triclinic VHg2RbBr8 (space group P-1) | DFT-HSE06 | calculated Eg (direct) 2.51 eV | calculated band-gap energy (incl. SOC) 2.49 eV
monoclinic AgRuLa5 (space group C2/c) | DFT-r2SCAN | number of 4d electrons per silver atom in filled states 9.7 | Ag 4d-band center vs. EF (occupied states) -4.87 eV
orthorhombic PaPtRbS3 (space group Cmcm) | r²SCAN+rVV10 | density 6.97 g/cm3
Na2MnUN4 (space group P2/m) | DFT-r2SCAN | number of 3d electrons per manganese atom in filled states 5.1 | centroid of the occupied Mn 3d PDOS (E_VBM = 0) -3.40 eV | number of 6d electrons per uranium atom in filled states 1.9 | centroid of the occupied U 6d PDOS (E_VBM = 0) -3.79 eV | number of 5f electrons per uranium atom in filled states 2.7 | centroid of the occupied U 5f PDOS (E_VBM = 0) -1.90 eV
NiS6F2 (space group C2/m) | r²SCAN+rVV10 | electron effective mass m* 5.30 m0
hR24-WB3 | DFT-r2SCAN | bulk modulus B0 300 GPa
Sr2PtSi2 (space group C2/m) | DFT-r2SCAN | elastic stiffness C44 23.1 GPa | elastic stiffness C55 33.2 GPa | elastic stiffness C66 24.2 GPa | elastic stiffness C15 1.6 GPa | elastic stiffness C25 8.1 GPa | elastic stiffness C35 -3.9 GPa
Cs2Cu2NpTe4 (space group C2/m) | r²SCAN+rVV10 | energy above the ground-state hull 0.0 meV atom⁻¹ | cohesive energy of the solid 3.68 eV per atom | density 6.39 g/cm3 | E_form (SOC) -0.923 eV per atom